Simulation summary

Compound	System	Functional	Remark	Result
substitutional H on an O site in amorphous indium gallium oxide (In/Ga = 1/5)	charge -1, with H bonded to Ga at 1.53 Å, and 2.56 Å from the nearest O	r2SCAN	a learned potential made the glass; this method's wavenumbers just missed their lab check	highest harmonic wavenumber of H 2049 cm-1; Bader charge of H -0.39 e
amorphous In-Ga-Zn oxide (In:Ga:Zn = 1:2:1)	O atom (bonded to 1 In and 2 Ga at 1.84 to 2.19 Å), defect-free, quenched sample 3	r2SCAN with semicore states	such values missed their lab check; a learned potential made the glass	quadrupole coupling C_Q of ¹⁷O 5.51 MHz
gas-phase reaction CF3 → CF2 + F	-	ωB97M(2)//PBE0-D3(BJ)	-	bond dissociation enthalpy at 298 K 347.2 kJ/mol
gas-phase reaction V(OEt)4 → VH(OEt)3 + MeCHO	-	transition-state theory on r2SCAN-D4//PBE0-D3(BJ)	not checked against measurements; the saddle lies below the separated products	log10 of the high-pressure rate constant in s⁻¹ (200 °C) -8.6; log10 of the high-pressure rate constant in s⁻¹ (300 °C) -4.8; log10 of the high-pressure rate constant in s⁻¹ (400 °C) -2.0